Compound  Symmetry  Case  Theory  Result
ZnCd3Se4  I-42m, tetragonal  uniaxially strained by -2.4% along [110]  PBE+D3(BJ)  E(ε) − E(0) 1.331 meV per atom; axial stress under uniaxial loading (tensile positive) -0.780 GPa
MoSeTe  P63mc, hexagonal  under biaxial strain of -1% in the (0001) plane  PET-OMat-S+D3(BJ) (machine-learned potential)  E(ε) − E(0) 2.605 meV per atom; half-trace of the in-plane stress tensor (compression negative) -1.938 GPa
Ba2InTaO6  P4/mmm  -1.5% biaxial strain in the (110) plane, other dimensions held  PBEsol  E(ε) − E(0) 7.210 meV per atom; half-trace of the in-plane stress tensor (compression negative) -5.648 GPa
GaAs  -  applied [110]–[001] shear of +2.25%  Tersoff (force field)  E(ε) − E(0) 1.398 meV per atom; tangential stress 0.882 GPa
MoSSe  -  2D form, biaxial strain ε∥ = -1%  GFN1-xTB (tight binding)  E(ε) − E(0) 2.008 meV per atom; avg. in-plane σ2D (tension > 0) -1.036 N/m
Sc2InGaO6  Cm  +1.5% uniaxial strain along [010]  MACE-MPA-0 (machine-learned potential)  E(ε) − E(0) 1.461 meV per atom; axial stress under uniaxial loading (tensile positive) 2.541 GPa
Zn2SnGeO6  R3  -0.75% biaxial strain in the (0001) plane  rigid-ion Morse (force field)  E(ε) − E(0) 1.447 meV per atom; half-trace of the in-plane stress tensor (compression negative) -3.055 GPa
AgCu5Cl6  P3m1, trigonal  uniaxially strained by +1.5% along [11-20]  LDA  E(ε) − E(0) 0.322 meV per atom; axial stress under uniaxial loading (tensile positive) 0.428 GPa
ZrO2  P42/nmc  -2.4% biaxial strain in the (110) plane  MACE-MPA-0 (machine-learned potential)  E(ε) − E(0) 17.71 meV per atom; half-trace of the in-plane stress tensor (compression negative) -10.67 GPa
YGaAl2N4  C2/m, monoclinic  uniaxially strained by +0.5% along [100]  PET-MAD-S 1.6 (machine-learned potential)  E(ε) − E(0) 0.316 meV per atom; axial stress under uniaxial loading (tensile positive) 2.000 GPa
Ru5GeSi4  R-3m, rhombohedral  applied [1-100]–[11-20] shear of +2.4%  SevenNet-l3i5 (machine-learned potential)  E(ε) − E(0) 1.324 meV per atom; tangential stress 1.363 GPa
ScAlIn2N4  P2/m, monoclinic  +2% biaxial strain parallel to (001), zero out-of-plane strain  PBE  E(ε) − E(0) 12.51 meV per atom; half-trace of the in-plane stress tensor (compression negative) 8.241 GPa
InSb  -  under biaxial strain of +3% in the (001) plane  PBEsol  E(ε) − E(0) 10.31 meV per atom; half-trace of the in-plane stress tensor (compression negative) 1.569 GPa
Co7NiSi8  R3, rhombohedral  under biaxial strain of -1.5% in the (0001) plane  PET-OMat-S (machine-learned potential)  E(ε) − E(0) 6.779 meV per atom; half-trace of the in-plane stress tensor (compression negative) -6.659 GPa
NiPdRh4S8  F-43m, cubic  under biaxial strain of -1.2% in the (001) plane  PET-OMat-S (machine-learned potential)  E(ε) − E(0) 2.021 meV per atom; half-trace of the in-plane stress tensor (compression negative) -1.702 GPa
Mo5As4  I4/m, tetragonal  applied [100]–[001] shear of +3.38%  CHGNet 0.3.0 (machine-learned potential)  E(ε) − E(0) 1.087 meV per atom; tangential stress 0.607 GPa